We ran r²SCAN+rVV10 with the gap of HSE06, with independent particles on In4 Se3 in Pnnm and found that its largest principal refractive index in the long-wavelength limit is 3.83 and its effective single-oscillator energy is 1.8 eV. We ran r²SCAN+rVV10 with the gap of HSE06, with independent particles on Ba1 Cd1 Ge1 Te4 in Ama2 and found that its largest principal refractive index in the long-wavelength limit is 2.94 and its effective single-oscillator energy is 3.8 eV.